Task: estimate the r2SCAN ΔSCF result for a Cl–C defect pair (Cl_i–C_Si) in elemental silicon-I (charge -1, atom: Cl with 1 Si at 2.04 Å and 1 C at 2.49 Å, part of the defect) (remark: such values missed their lab check, which had only other elements; one k-point can split like atoms by about 0.3 eV).
Answer: Cl 2p BE shift referenced to the Cl_i defect with charge +1 -1.91 eV, Cl 2p BE shift due to initial-state effects, relative to the Cl_i defect at q = +1 -1.99 eV and final-state relaxation contribution to the Cl 2p BE shift (reference: Cl interstitial at charge +1) 0.08 eV

Task: estimate the PBEsol ΔSCF on r2SCAN geometries result for a Ge–Cl defect pair (Ge_Zr–Cl_O) in monoclinic zirconium oxide (charge +1, on the O site with 3 Zr at 2.05 to 2.16 Å, atom: Cl with 1 Ge at 2.32 Å, 2 Zr at 2.50 to 2.53 Å and 8 O at 2.70 to 2.99 Å, part of the defect) (remark: such values missed their lab check, which had only other elements).
Answer: Cl 2p core-level shift with respect to Cl_O in the +1 charge state -0.10 eV

Task: estimate the r2SCAN ΔSCF result for a N–Cl defect pair (N_O–Cl_O) in alpha-aluminium oxide (space group No. 167) (charge 0, atom: Cl with 4 Al at 2.10 to 2.28 Å, 1 N at 2.67 Å and 5 O at 2.69 to 2.73 Å, part of the defect) (remark: such values missed their lab check, which had only other elements).
Answer: Cl 2p core-level shift with respect to Cl_O in the +1 charge state -0.70 eV, Cl 2p BE shift due to initial-state effects, relative to the Cl-on-O defect at q = +1 -0.67 eV and final-state relaxation contribution to the Cl 2p BE shift (reference: Cl on the O sublattice at charge +1) -0.03 eV

Task: estimate the PBEsol ΔSCF on r2SCAN geometries result for a vacancy–Cl defect pair (Va_O–Cl_O) in cuprite (dicopper oxide) (charge +1, atom: Cl with 4 Cu at 2.14 to 2.28 Å, part of the defect) (remark: such values missed their lab check, which had only other elements).
Answer: Cl 2p core-level shift with respect to Cl_O in the +1 charge state -0.35 eV